Computed values

* trigonal AlGeO₃ in P3̄1m, #162: r2SCAN meta-GGA maximum directional lattice thermal conductivity at 300 K from the Boltzmann transport equation with r2SCAN 50.61 W m⁻¹ K⁻¹
* monoclinic Al₂Ca₃As₄ in C2/c, #15: r2SCAN meta-GGA maximum directional lattice thermal conductivity at 300 K from the Boltzmann transport equation with r2SCAN 2.30 W m⁻¹ K⁻¹
* Hg2WO4 in C2/c: HSE06 hybrid DFT formation enthalpy -1.36 eV/atom; vs expt.: Hg2WO4 (phase not stated): formation enthalpy -958 kJ/mol (298 K)
* stannite ZnCu₂GeTe₄: r2SCAN+rVV10 formation enthalpy -0.20 eV/atom